Calculated properties

CN [F-43m]
functional: LDA
remark: doubtful: it includes the strain energy of another functional's geometry
ΔE relative to Pnnm: 1899 meV atom⁻¹

Co2N [Pbcn]
functional: AM05
remark: doubtful: it includes the strain energy of another functional's geometry
ΔE relative to Pnnm: 6.38 meV atom⁻¹